DFT results

At the GGA-PBEsol level, Rb4H2O2BrCl (space group Pm) shows an ω_max(Γ) of the simulation cell of 3647 cm-1 and an energy of mixing ΔE_mix (reference states: Rb2HOBr and Rb2HOCl, both in space group P21/m) of 1.9 meV/atom.
According to r²SCAN, rutile SnO2 has an ω_max(Γ) of the simulation cell of 763.7 cm-1.
According to r²SCAN, monoclinic ordered SnS0.75Se0.25 (space group C2/m) has an ω_max(Γ) of the simulation cell of 204.2 cm-1.
At the GAM level, Si2SO3 (space group C2) shows an ω_max(Γ) of the simulation cell of 1047 cm-1 and an energy of mixing ΔE_mix (reference states: SiS2 and SiO2, both in space group I-42d) of 56.34 meV/atom.
At the r²SCAN level, triclinic ordered Ta0.75Nb0.25AsP (space group P1) shows an ω_max(Γ) of the simulation cell of 377.6 cm-1 and an energy of mixing ΔE_mix (reference states: NbAsP and TaAsP, both in space group C2/m) of -0.344 meV/atom.
According to GGA-PBEsol, monoclinic MgCaC2N4 (space group P2/m) has an ω_max(Γ) of the simulation cell of 2109 cm-1 and an energy of mixing ΔE_mix (reference states: MgCN2 and CaCN2, both in space group R-3m) of 24.24 meV/atom.
According to MACE-MPA-0 (machine-learned potential), YMnRuP2 (space group I-4m2) has an ω_max(Γ) of the simulation cell of 326.6 cm-1.
According to GGA-PBEsol, monoclinic ZnCN2 (space group C2/m) has an ω_max(Γ) of the simulation cell of 2048 cm-1.
According to GGA-PBEsol, tetragonal NiLa2O2 (space group I4/mmm) has an ω_max(Γ) of the simulation cell of 534.7 cm-1.
At the r²SCAN level, monoclinic Ni3Na2 (space group C2/m) (remark: doubtful) shows an ω_max(Γ) of the simulation cell of 326.1 cm-1.
At the r²SCAN+D3(BJ) level, MgZn2Cl6 (space group C2/m) shows an ω_max(Γ) of the simulation cell of 338.7 cm-1.
According to r²SCAN, trigonal ZnLiNaS2 (space group P3m1) has an ω_max(Γ) of the simulation cell of 460.4 cm-1.
According to r²SCAN, monoclinic AlAu2Mg2 (space group C2/m) (remark: doubtful: the k-mesh, or the interpolation on it, may be too coarse) has an ω_max(Γ) of the simulation cell of 360.2 cm-1.
According to GGA-PBEsol, rhombohedral NbLiSe3 (space group R3c) has an ω_max(Γ) of the simulation cell of 323.0 cm-1.
According to r²SCAN, ilmenite-type NbNaO3 (space group R-3) has an ω_max(Γ) of the simulation cell of 794.8 cm-1.
At the GGA-PBEsol level, monoclinic CdAg2GeSe3S (space group Cm) shows an ω_max(Γ) of the simulation cell of 338.3 cm-1 and an energy of mixing ΔE_mix (reference states: Ag2CdGeS4 and Ag2CdGeSe4, both in space group I-42m) of 1.487 meV/atom.
According to HSE, triclinic ScYLa2O6 (space group P1) has an ω_max(Γ) of the simulation cell of 598.5 cm-1 and an energy of mixing ΔE_mix (reference states: Y3ScO6 and La3ScO6, both in space group R-3) of 12.62 meV/atom.
At the MACE-MPA-0+D3(BJ) (machine-learned potential) level, rhombohedral Mg2HgS2Se (space group R3m) shows an ω_max(Γ) of the simulation cell of 341.1 cm-1.
According to r²SCAN, monoclinic AgCuMg2Cs2Se4 (space group C2/m) has an ω_max(Γ) of the simulation cell of 341.2 cm-1.
According to PET-OMAD-S (machine-learned potential), orthorhombic AlAuPdZr (space group Imm2) has an ω_max(Γ) of the simulation cell of 246.2 cm-1.
According to SevenNet-0 (machine-learned potential), Mg2Sb3As (space group C2) has an ω_max(Γ) of the simulation cell of 245.1 cm-1 and an energy of mixing ΔE_mix (reference states: MgAs2 and MgSb2, both in space group I4122) of -11.54 meV/atom.
At the HSE level, tetragonal Pb2RaBaF8 (space group P4/mmm) shows an ω_max(Γ) of the simulation cell of 325.1 cm-1 and an energy of mixing ΔE_mix (reference states: BaRa3F8 and BaPb3F8, both in space group Pm-3m) of 9.098 meV/atom.
According to HSE, monoclinic ordered Zn0.25Cd0.75S0.5Se0.5 (space group Cm) has an ω_max(Γ) of the simulation cell of 279.9 cm-1 and an energy of mixing ΔE_mix (reference states: Cd2SSe and Zn2SSe, both in space group Cm) of 14.58 meV/atom.
According to PET-OMat-S (machine-learned potential), TaMo3 (space group Immm) has an ω_max(Γ) of the simulation cell of 250.4 cm-1.
According to PET-OMat-S (machine-learned potential), cubic InCo3C (space group Pm-3m) has an ω_max(Γ) of the simulation cell of 666.6 cm-1.
At the GGA-PBEsol level, rhombohedral Mg3N2 (space group R-3c) shows an ω_max(Γ) of the simulation cell of 550.0 cm-1.
According to r²SCAN, pyrite-type CoPS has an ω_max(Γ) of the simulation cell of 485.8 cm-1.
According to WC, chalcopyrite AgInSe2 (space group I-42d) has an ω_max(Γ) of the simulation cell of 207.0 cm-1.
At the HSE level, Sr2ZnSeO6 (space group Fm-3m) shows an ω_max(Γ) of the simulation cell of 776.0 cm-1.
At the HSE level, monoclinic Cd2K2OSe2 (space group C2/m) shows an ω_max(Γ) of the simulation cell of 579.1 cm-1.
According to GGA-PBEsol, tetragonal NbLaO4 has an ω_max(Γ) of the simulation cell of 794.4 cm-1.
According to r²SCAN, Zr3TiN4O2 (space group Cm) has an ω_max(Γ) of the simulation cell of 693.4 cm-1.